Calculated properties

r2SCAN+rVV10 run on lone Mn atom on free-standing graphene with a single C vacancy, strained by +4% biaxially, at the highest point of the minimum-energy path through the sheet finished: atom–sheet distance, measured from the sheet's mid-plane = 0.00 Å, net Bader charge of Mn = 1.11 e, Hirshfeld magnetic moment of Mn = 2.78 μB, total spin magnetic moment = 3 μB, shortest Mn-C distance = 1.77 Å, energy cost of deforming the sheet = 0.40 eV
r2SCAN+rVV10 run on one Sr atom on a free-standing pristine MoS2 monolayer with the trigonal prismatic 1H structure, at the site where it adsorbs (remark: this method missed its lab check) finished: atom–sheet distance, measured from the sheet's mid-plane = 3.56 Å
r2SCAN+rVV10 run on single Re atom on freestanding pristine hexagonal bilayer SiO2, at the highest point of the minimum-energy path through the sheet finished: atom–sheet distance, measured from the sheet's mid-plane = 2.02 Å, net Bader charge of Re = 0.15 e, Hirshfeld magnetic moment of Re = 4.24 μB, total spin magnetic moment = 5 μB, shortest Re-O distance = 2.72 Å, shortest Re-Si distance = 3.10 Å
r2SCAN+rVV10 run on one Na atom adsorbed on free-standing monolayer graphene with a pentagon-heptagon grain boundary of tilt angle 21.8°, at the highest point of the minimum-energy path through the sheet finished: atom–sheet distance, measured from the sheet's mid-plane = 0.07 Å, net Bader charge of Na = 0.82 e, Hirshfeld magnetic moment of Na = 0.10 μB, total spin magnetic moment = 1 μB, shortest Na-C distance = 1.93 Å, energy cost of deforming the sheet = 8.42 eV
rev-vdW-DF2 run on one Li atom on free-standing monolayer 1H-TaS2 with one Ta vacancy, at its deepest site finished: atom–sheet distance, measured from the sheet's mid-plane = 0.00 Å, net Bader charge of Li = 0.87 e, Hirshfeld magnetic moment of Li = 0.00 μB, total spin magnetic moment = 0 μB, shortest Li-S distance = 2.60 Å, shortest Li-Ta distance = 3.25 Å
rev-vdW-DF2 run on one Ga atom on a free-standing pristine TaS2 monolayer with the trigonal prismatic 1H structure, at the site where it adsorbs (remark: the same calculation in r2SCAN+rVV10 missed its lab check) finished: atom–sheet distance, measured from the sheet's mid-plane = 3.47 Å
r2SCAN+rVV10 run on one Li atom on free-standing graphene with a six-atom hole (one ring) whose 6 rim atoms each carry one F, where it lands (remark: this method missed its lab check) finished: atom–sheet distance, measured from the sheet's mid-plane = 0.01 Å
r2SCAN+rVV10 run on one Ar atom on free-standing graphene with a six-atom hole (one ring), TS geometry for crossing the membrane finished: distance along the surface normal from the sheet mid-plane = 0.00 Å, lateral distance from the defect center = 0.01 Å, net Bader charge of argon = 0.00 e, d_min(guest Ar–sheet C) = 2.94 Å, in-plane dilation Δr of the opening, as the mean displacement of the closest atoms away from the guest = 0.02 Å, greatest distance by which a membrane atom is displaced = 0.02 Å